Computed values

RuCo2PtSi8 (ruthenium cobalt platinum silicide) in Pmmm; MACE-MPA-0 (machine-learned potential); ΔH_f: -0.43 eV atom⁻¹
Ba3VO5 in I4/mcm; PBE+U; ΔH_f: -2.93 eV atom⁻¹
ReMo3Te8 (rhenium molybdenum telluride) in Imm2; GGA-PBE (remark: doubtful: it includes the strain energy of another functional's geometry); ΔH_f: -0.11 eV atom⁻¹
CaAg2O2 (calcium silver oxide) in I41/amd; GGA-PBEsol; ΔH_f: -1.16 eV atom⁻¹
TiVGe2Si2 in C2; PET-OMat-S (machine-learned potential); ΔH_f: -0.37 eV atom⁻¹
Dy2Co2Pb in P4/mbm; GGA-PBE; ΔH_f: -0.25 eV atom⁻¹
Ge2Sc2Te5 in P-3m1; DFT-LDA; ΔH_f: -0.71 eV atom⁻¹
Pb2SnS2Se in I4mm; MACE-MPA-0 (machine-learned potential); ΔH_f: -0.50 eV atom⁻¹
HfTiIr2Si4 (hafnium titanium iridium silicide) in Pm; GGA-PBE (remark: doubtful: it includes the strain energy of another functional's geometry); ΔH_f: -0.49 eV atom⁻¹
Ga3PSb2 in I-4m2; GGA-PBE; ΔH_f: -0.18 eV atom⁻¹
Hf3Nb2C5 in I4/mmm; GGA-PBE; ΔH_f: -0.86 eV atom⁻¹
Cd4CBr4 in I4/mmm; r²SCAN; ΔH_f: -0.28 eV atom⁻¹
HfSi4Ge5 in I-4m2; GGA-PBE; ΔH_f: 0.17 eV atom⁻¹
Cu2S in Pn-3m; GGA-PBE; ΔH_f: -0.09 eV atom⁻¹ [measured: Cu2S (orthorhombic): formation enthalpy -79.5 kJ/mol (298 K)]
SnGe7 in P-43m; GGA-PBE; ΔH_f: 0.03 eV atom⁻¹
PtPd2IrSi4 (platinum palladium iridium silicide) in Pm; LAK (remark: doubtful: it includes the strain energy of another functional's geometry); ΔH_f: -0.51 eV atom⁻¹
ZnFeO2 in P4/mmm; GGA-PBE; ΔH_f: -0.86 eV atom⁻¹
Mg3Zn3S5Te in P3m1; PET-OMAD-S (machine-learned potential); ΔH_f: -1.01 eV atom⁻¹
Cd4TeSeS2 in Cm; revPBE; ΔH_f: -0.59 eV atom⁻¹
Pt-Ni-Cu-Al compound PtNi6CuAl8 in Pmmm; DFT-LDA; ΔH_f: -0.69 eV atom⁻¹
cubic Pb2ScTaO6; GGA-PBE; ΔH_f: -2.36 eV atom⁻¹
Ti-W-Cu compound TiWCu4 in F-43m; PET-OMat-S (machine-learned potential); ΔH_f: 0.18 eV atom⁻¹
MgSO4 in Cmcm; DFT-LDA (remark: doubtful: it includes the strain energy of another functional's geometry); ΔH_f: -2.28 eV atom⁻¹ [measured: formation enthalpy -1284.9 kJ/mol, or -2.2195 eV/atom (298 K)]
VTiGe2 (vanadium titanium germanide) in Immm; PET-OMat-S (machine-learned potential); ΔH_f: -0.29 eV atom⁻¹
ZrGe4SiN8 in C2/m; GGA-PBEsol (remark: doubtful: it includes the strain energy of another functional's geometry); ΔH_f: -0.39 eV atom⁻¹
Na3LiMnO3 (sodium lithium manganese oxide) in Cc; PBE+U; ΔH_f: -1.65 eV atom⁻¹
Y6GaAlN8 in C2/m; r²SCAN; ΔH_f: -1.55 eV atom⁻¹
Ru-Ag compound RuAg in P4/mmm; GGA-PBEsol; ΔH_f: 0.66 eV atom⁻¹
Ge3Si3N8 in R3; PBE+D3(BJ) (remark: doubtful: it includes the strain energy of another functional's geometry); ΔH_f: -0.58 eV atom⁻¹
Sr2SnNbO6 (strontium tin niobium oxide) in P4/mmm; r²SCAN; ΔH_f: -2.78 eV atom⁻¹
Cd4SSe3 in Cm; PET-MAD-S 1.6 (machine-learned potential); ΔH_f: -0.78 eV atom⁻¹
CoZnO2 (cobalt zinc oxide) in P3m1, 17% unlike-species pairs, P3m1 ordering; GGA-PBE; ΔH_f: -1.06 eV atom⁻¹